* Ga1 N1, Ga-site Li paired with N-site P (Li_Ga–P_N), charge state -1, total spin 1/2, approximate point group C3v: DD-PBE0 on HSE06 geometries total spin-up minus spin-down population of the Ga atoms 0.07 electrons, total spin-up minus spin-down population of the Li atoms 0.04 electrons, total spin-up minus spin-down population of the N atoms 0.40 electrons, total spin-up minus spin-down population of the P atoms 0.50 electrons
* monoclinic Ga1 In1 O4 Zn1 (space group P2/m, no. 10), antisite Ga on the Zn sublattice paired with Zn-site Li (Ga_Zn–Li_Zn), Ga and Zn arranged in rows, defect charge +1, total spin 1/2, approximate point group C1: DD-PBE0 on HSE06 geometries total spin-up minus spin-down population of the Ga atoms -0.02 electrons, total spin-up minus spin-down population of the In atoms 0.00 electrons, total spin-up minus spin-down population of the Li atoms 0.00 electrons, total spin-up minus spin-down population of the O atoms 1.02 electrons, total spin-up minus spin-down population of the Zn atoms 0.00 electrons
* m-ZrO2, Zr-site Ga paired with a vacancy on the O sublattice (Ga_Zr–V_O), defect charge +2, S = 1/2, O position (3 × Zr, d_avg = 2.09 Å), ~C1 point symmetry: PBEsol on HSE06 geometries total spin-up minus spin-down population of the Ga atoms -0.01 electrons, total spin-up minus spin-down population of the O atoms 1.03 electrons, total spin-up minus spin-down population of the Zr atoms -0.02 electrons
* rutile SnO2, Sn-site Ga paired with Sn-site Zn (Ga_Sn–Zn_Sn), Q = -2, S = 1/2, point group ~Cs: HSE total spin-up minus spin-down population of the Ga atoms -0.01 electrons, total spin-up minus spin-down population of the O atoms 1.02 electrons, total spin-up minus spin-down population of the Sn atoms -0.01 electrons, total spin-up minus spin-down population of the Zn atoms 0.00 electrons
* Mg1 O1, Mg-site Ga paired with O-site N (Ga_Mg–N_O), charge state -1, S = 1/2, approximately C_4v symmetry: HSE (remark: this charge is never the stable one) total spin-up minus spin-down population of the Ga atoms 0.40 electrons, total spin-up minus spin-down population of the Mg atoms 0.10 electrons, total spin-up minus spin-down population of the N atoms 0.07 electrons, total spin-up minus spin-down population of the O atoms 0.43 electrons
* monoclinic Ga2O3, Ga-site Hf paired with a vacancy on the Ga sublattice (Hf_Ga–V_Ga), defect charge -1, electron spin 1/2, sites Ga (CN 4, ⟨Ga–O⟩ = 1.84 Å) and Ga (CN 4, ⟨Ga–O⟩ = 1.84 Å), point symmetry close to Cs: PBEsol on HSE06 geometries (remark: this charge is never the stable one) total spin-up minus spin-down population of the Ga atoms -0.02 electrons, total spin-up minus spin-down population of the Hf atoms 0.00 electrons, total spin-up minus spin-down population of the O atoms 1.02 electrons
* rutile TiO2, Ti-site Ga paired with a vacancy on the O sublattice (Ga_Ti–V_O), spin-1/2 center with charge 0 and roughly C1 symmetry: r²SCAN on HSE06 geometries (remark: the defect's images may have set the spin's place) total spin-up minus spin-down population of the Ga atoms 0.00 electrons, total spin-up minus spin-down population of the O atoms 0.01 electrons, total spin-up minus spin-down population of the Ti atoms 0.98 electrons
* zinc-blende GaP (space group F-43m), Mg on Ga's site next to a vacancy of P, charge -1, spin 1/2, about Cs symmetry: PBEsol on HSE06 geometries total spin-up minus spin-down population of the Ga atoms 0.59 electrons, total spin-up minus spin-down population of the Mg atoms 0.05 electrons, total spin-up minus spin-down population of the P atoms 0.36 electrons
* HfZrO4 (space group Pc), Ga on Hf's site next to W on Hf's site, polar orthorhombic phase, Hf and Zr in alternate (001) planes, charge -1, spin 1, about C1 symmetry: PBEsol on HSE06 geometries total spin-up minus spin-down population of the Ga atoms 0.01 electrons, total spin-up minus spin-down population of the Hf atoms 0.05 electrons, total spin-up minus spin-down population of the O atoms 0.47 electrons, total spin-up minus spin-down population of the W atoms 1.36 electrons, total spin-up minus spin-down population of the Zr atoms 0.11 electrons
* argutite (GeO2), Ge-site Ga paired with Ge-site Si (Ga_Ge–Si_Ge), defect charge +1, total spin 1, approximate point group Cs: HSE total spin-up minus spin-down population of the Ga atoms -0.01 electrons, total spin-up minus spin-down population of the Ge atoms -0.03 electrons, total spin-up minus spin-down population of the O atoms 2.05 electrons, total spin-up minus spin-down population of the Si atoms -0.01 electrons